GaYLuSbO7 (Imma, No. 74), wavelength: 248, thickness: 2000, diameter: 50, bias: 3, gap: HSE06, bands: semilocal by AMSET (on r²SCAN's bands) => electron mobility (μe) in the PD 64.5 cm² V⁻¹ s⁻¹, hole mobility in the photodiode 8.7 cm² V⁻¹ s⁻¹
HgGaAlGeAs4 (I-4), wavelength: 940, thickness: 600, diameter: 5, bias: 1.2, gap: G0W0, bands: hse06 by AMSET (on HSE06's bands) => electron mobility (μe) in the PD 4461.6 cm² V⁻¹ s⁻¹, hole mobility in the photodiode 221.5 cm² V⁻¹ s⁻¹
SrAl2O4 (C2) by AMSET (on r²SCAN's bands) => electron mobility (μe) in the PD 18.5 cm² V⁻¹ s⁻¹, hole mobility in the photodiode 0.2 cm² V⁻¹ s⁻¹
cubic indium phosphide (F-43m, No. 216), wavelength: 670, thickness: 2000, diameter: 20, bias: 3, gap: HSE06, bands: semilocal by AMSET (on r²SCAN's bands) => electron mobility (μe) in the PD 3085.5 cm² V⁻¹ s⁻¹, hole mobility in the photodiode 137.3 cm² V⁻¹ s⁻¹
Sn3La4GeO14 (R-3m, No. 166), wavelength: 193, thickness: 1200, diameter: 40, bias: 3, gap: HSE06, bands: semilocal by AMSET (on r²SCAN's bands) => electron mobility (μe) in the PD 89.7 cm² V⁻¹ s⁻¹, hole mobility in the photodiode 2.4 cm² V⁻¹ s⁻¹
Tl4Ge8S3 (R-3m), wavelength: 850, thickness: 1500, diameter: 20, bias: 2, gap: HSE06, bands: hse06 by AMSET (on HSE06's bands) => electron mobility (μe) in the PD 569.0 cm² V⁻¹ s⁻¹, hole mobility in the photodiode 52.0 cm² V⁻¹ s⁻¹
Ga2MgTe2Se2 (C2, No. 5), wavelength: 430, thickness: 400, diameter: 20, bias: 0.8, gap: HSE06, bands: semilocal by AMSET (on r²SCAN's bands) => electron mobility (μe) in the PD 142.0 cm² V⁻¹ s⁻¹, hole mobility in the photodiode 64.7 cm² V⁻¹ s⁻¹
Bi2SnS4 (R-3m), wavelength: 940, thickness: 800, diameter: 10, bias: 2.8, gap: HSE06, bands: hse06 by AMSET (on HSE06's bands) => electron mobility (μe) in the PD 64.3 cm² V⁻¹ s⁻¹, hole mobility in the photodiode 17.0 cm² V⁻¹ s⁻¹